The band of the torsion of CH3 bonded to C (mixed with the skeletal bend at N bonded to two C and Si; rock of CH3 bonded to C; one mode per cell) at the reacting site after the step O-SiMe3* + SiH2(NEt2)2 → O-SiH2(NEt2)* + SiMe3(NEt2) (earlier: SiMe3(NMe2) binds at O-H and loses NMe2 as HNMe2) on (101) surface of α-cristobalite SiO2 with 4.9 Q³ silanols/nm² (A_cell = 1.6 nm²) was studied in r²SCAN+rVV10 (remark: the product may have lower forms; less sure, as it couples to atoms that were held), where its proportion of the band due to the named motion equals 36 %.

Within LAK on r²SCAN geometries, an O atom (neighbours Ga at 1.85 Å (which has 4 O), Ga at 1.85 Å (3 O), In at 2.14 Å (6 O); 2.84 Å from the defect) at an O vacancy holding one H (charge 0; as H on metal; the missing O was bonded to 1 In, 1 Ga and 2 Zn; nearest metals Ga at 2.0 Å, Zn at 2.2 Å, In at 2.3 Å, Zn at 2.4 Å and In at 3.5 Å) in amorphous form of InGaZnO4 (remark: a learned potential made the glass; it may ionize in a larger cell; this form is never the stable one in HSE06) is found to have a s contribution to the local spin moment in the PAW sphere of 0.006 electrons and a p component of the local spin magnetization in the PAW sphere of 0.041 electrons.